1. TaV3In2C2 (P3m1): GGA-PBEsol volume 13.6 Å³ per atom
2. Cu6AlIr (P4/mmm): r²SCAN+SOC density of states within about 0.2 eV of the Fermi level 0.252 states/eV per atom
3. Al2Ga3N4P (Cm): LDA theoretical band gap 0.36 eV
4. W2Ta2CN3 (Pmm2): GGA-PBEsol elastic Debye temperature 578.0 K
5. Pb4GeS4Se (R3m), in the unit cell of Pb4SnS4Se: HSE lowest optical phonon at the zone centre (negative if imaginary) -65.33 cm⁻¹
6. PdCuSc2 (Fm-3m): HSE density of states within about 0.2 eV of the Fermi level 0.545 states/eV per atom, mean Fermi velocity 6.707 10⁵ m/s
7. ZrRb2ClI3Br2 (Cm): GGA-PBEsol mean electronic relative permittivity 3.959, long-wavelength refractive index (mean over directions) 1.990
8. InSiTe2S (C2), external pressure of 1 GPa: HSE06+D3(BJ) lowest optical phonon at the zone centre (negative if imaginary) 35.72 cm⁻¹
9. gamma-triphosphorus pentanitride, -3% [100] uniaxial strain: HSE theoretical smallest direct gap 4.889 eV
10. BaSrBiAsO6 (R3): HSE formation energy -1.93 eV per atom
11. Al2RhPt (I-4m2): vdW-DF volume 15.0 Å³ per atom
12. KCdP (P-6m2): M11 theoretical smallest direct gap 4.976 eV
13. NbFe4 (I4/mmm): SCAN density of states within about 0.2 eV of the Fermi level 0.703 states/eV per atom, spin polarisation near the Fermi level -35.30 %, largest spin moment on one atom 2.725 μB
14. MgAu2Hf (P4/mmm): SevenNet-l3i5 (machine-learned potential) (remark: without LO-TO splitting) highest zone-center phonon frequency 224 cm⁻¹
15. MgHg6Se5Te2 (R3m), -1.6% biaxial strain in the (0001) plane: r²SCAN lowest optical phonon at the zone centre (negative if imaginary) 13.06 cm⁻¹
16. Sn3CdCaO8 (Cm): r²SCAN (remark: doubtful) hole mass (harmonic mean over directions) 3.649 m_e
17. Ga6AuLa (P4/mmm), external pressure of 5 GPa: PET-OMAD-S (machine-learned potential) volume 18.2 Å³ per atom
18. SrCu5 (F-43m): r²SCAN+SOC density of states within about 0.4 eV of the Fermi level 0.477 states/eV per atom
19. Zn4AuZr (P6/mmm), (11-20) biaxial strain, ε = +0.8%: PET-MAD-S 1.6 (machine-learned potential) energy relative to the unstrained cell 1.091 meV/atom, mean in-plane stress, positive in tension 1.393 GPa
20. Ba2SH2 (P-3m1): PET-OMAD-S (machine-learned potential) bulk modulus 36 GPa
21. La2Y2Ge2O (I4/mmm), on the lattice of La2Y2Sn2O: r²SCAN-L (remark: doubtful: the average over energy may be far from the value at the Fermi level itself, and can even change the other way) density of states within about 0.2 eV of the Fermi level 1.094 states/eV per atom
22. BiBaAsO6 (P312): MACE-MPA-0 (machine-learned potential) lowest optical phonon at the zone centre (negative if imaginary) 77.67 cm⁻¹
23. SnHf2Sb3 (P-4m2), (100) biaxial strain, ε = +1.5%: PET-OMAD-S (machine-learned potential) (remark: without LO-TO splitting) highest zone-center phonon frequency 196 cm⁻¹
24. Pt2VS6 (C2/m), in the unit cell of SnPt2S6: LDA net magnetic moment 0.11 μB per atom